CaZr2Pd9 [P4/mmm], neutral Zr vacancy, 24-atom cell | r²SCAN | density of states N(E) averaged over approximately E$_{F}$ ± 0.4 eV: 0.662 states/eV per atom
CrAl [P4/nmm], (110) surface, 12.6 Å film | HSEsol | theoretical band-gap energy: 0.0 eV
ScNi5Al4 [P4/mmm] | PET-OMat-S (machine-learned potential) | formation energy: -0.6 eV/atom
WSSe [Pmma], sheet, 1 layer | HSE12s | CBM depth below vacuum: 3.7 eV
Zn₃SSeTe [Imm2, no. 44] | PBEsol | formation energy: -0.6 eV/atom
GaAl3P3As [P3m1], (11-20) surface, 5.8 Å film | r²SCAN | theoretical band-gap energy: 1.5 eV
InGaPAs [No. 25], (1 0 0) surface plane, t$_{film}$ = 10.1 Å | LAK (remark: doubtful: it includes the strain energy of another functional's geometry) | surface energy γ: 0.7 J m-2
HfTiVSi$_{2}$Ge [No. 59] | PET-OMat-S (machine-learned potential) | maximum phonon frequency at Γ (simulation cell): 375.7 cm⁻¹
ZrVO$_{4}$ [No. 12], F$_{O}$ (site 2 of 4), 12.5% F doping | HSE06 | a-axis length: 12.77 angstrom | lattice constant b: 3.865 angstrom | c lattice constant: 6.764 angstrom | mean distance between the dopant and the closest atom: 2.011 angstrom | ΔV$_{atom}$/V$_{atom}$: 1.784 %
MgPbSSe [No. 187] | GW (G0W0 from PBE) | theoretical largest E$_{g}$ near the Fermi energy: 1.066 eV | theoretical ε(lowest unoccupied) − ε(highest occupied): 1.066 eV
CdZn$_{2}$Se$_{3}$ [No. 9], (0 1 0) surface plane, t$_{film}$ = 18.4 Å | mBEEF | CBM depth below vacuum: 4.2 eV
MnFe$_{3}$Ni [No. 160], (11$\bar{2}$0) surface plane, t$_{film}$ = 7.3 Å | MEAM (force field) | surface energy γ: 2.1 J m-2
Zr2GaN [R3m], (11-20) surface, 9.7 Å film | SevenNet-l3i5 (machine-learned potential) | surface energy γ: 1.2 J m-2
Ba$_{3}$HfFe$_{2}$O$_{9}$ [No. 164], neutral Va$_{Ba}$ (site 1 of 2), supercell size: 30 atoms | r²SCAN | average outward displacement of the defect's nearest neighbors: 0.014 angstrom | displacement d$_{max}$ of the most displaced host atom: 0.132 angstrom
V$_{2}$Ru [No. 164], neutral Va$_{V}$ (next to 5 Ru and 9 V), supercell size: 36 atoms | r²SCAN (remark: doubtful: the average over energy may be far from the value at the Fermi level itself, and can even change the other way) | density of states N(E) averaged over approximately E$_{F}$ ± 0.4 eV: 0.692 states/eV per atom
NbMo3 [Immm] | optPBE-vdW | cell volume per atom: 16 Å^3/atom
TiPtSi [No. 186], neutral Pt$_{Si}$, supercell size: 36 atoms, reference: pure elements | PBEsol | E$_{form}$: 1.2 eV
Ag₂HgSnTe₄ [I-42m, tetragonal], Cd(Hg), site fraction 1/4 | r2SCAN+D3(BJ)-ATM | substitution energy E$_{sub}$: -0.7 eV
Ti$_{3}$Ni$_{3}$GeSi$_{2}$ [No. 189] | r²SCAN | density of states N(E) averaged over approximately E$_{F}$ ± 0.2 eV: 0.557 states/eV per atom
Fe$_{3}$In [No. 194], neutral Fe$_{In}$, 24-atom supercell, In-rich conditions | MS1 (remark: doubtful: it includes the strain energy of another functional's geometry) | E$_{form}$: 1.3 eV
Hf$_{3}$S$_{4}$Te$_{2}$ [No. 12], freestanding sheet, number of layers: 1 | r2SCAN+D3(BJ) | density of states N(E) averaged over approximately E$_{F}$ ± 0.2 eV: 0.135 states/eV per atom
SrY$_{2}$Te$_{4}$ [No. 63], Se$_{Te}$ (next to 4 Y), on 1 of 16 sublattice sites | GW (G0W0 from r2SCAN) | theoretical largest E$_{g}$ near the Fermi energy: 1.311 eV | theoretical ε(lowest unoccupied) − ε(highest occupied): 1.311 eV
PdZn$_{3}$ [No. 12], neutral N$_{i}$, supercell size: 32 atoms | HSE06 | density of states N(E) averaged over approximately E$_{F}$ ± 0.4 eV: 0.223 states/eV per atom
Pt3Cu5 [R-3m], Co substituting for Pt, 1 in 12 | r²SCAN (remark: doubtful) | net μ$_{spin}$ per cell: 2.056 μ_B
SrCaAg$_{4}$Ge$_{2}$S$_{8}$ [No. 16] | PBEsol (remark: doubtful: the gap is so narrow that the bands may be inverted) | electron band mass: 0.24 mₑ
Mg5MnPt6 [Immm] | PBEsol | theoretical band-gap energy: 0.0 eV
RuCoNi$_{2}$ [No. 166], (11$\bar{2}$0) surface plane, t$_{film}$ = 7.6 Å | r²SCAN | magnetic moment per atom: 1.0 Bohr magnetons per atom
alpha-RhBi$_{2}$, (0 1 0) surface plane, t$_{film}$ = 6.8 Å | WC (remark: doubtful: the gap is so narrow that the bands may be crossed or inverted) | theoretical band-gap energy: 0.1 eV; vs observed: bulk RhBi2 (phase not stated): band gap = 0 eV (a metal, no gap)
V$_{2}$OF$_{4}$ [No. 15] | PBEsol | formation energy: -2.7 eV/atom
Sc$_{2}$AsO [No. 166], Cl$_{O}$, 25% Cl doping | r2SCAN+D3(BJ) | density of states N(E) averaged over approximately E$_{F}$ ± 0.4 eV: 0.373 states/eV per atom
Sr2P2O7 [C2/m], (110) surface, 17.0 Å film | N12 | CBM depth below vacuum: 1.3 eV
BaVO2H [Pmmm], F substituting for O, 1 in 12 | PBEsol (remark: doubtful) | a-axis length: 3.973 angstrom | lattice constant b: 3.919 angstrom | c lattice constant: 3.924 angstrom | average of the 2 shortest interatomic distances from the doping site: 2.143 angstrom | ΔV$_{atom}$/V$_{atom}$: 1.266 %